Computed values

HISS predicts that LaPd₄Sn₆(0 0 1) in I-42m (15.0 Å thick film) has a calculated band gap of 0.00 eV.

MACE-MPA-0 (machine-learned potential) predicts that Ca₂Rh₂Sb(1 0 0) in C2/c (9.6 Å thick film) has a specific surface energy of 0.91 J/m2.

HSE06 gives Sr₂Au₃AgGa₄ in C222 a near-Fermi-level density of states (DOS, window half-width ≈ 0.4 eV) of 0.390 states/eV per atom.

rVV10 gives Au substituting for Sn in Sn2ZrF8 in C2/m (1 in 6) a total spin moment per cell of 1 μ_B and a maximum local spin moment of 0.391 μ_B.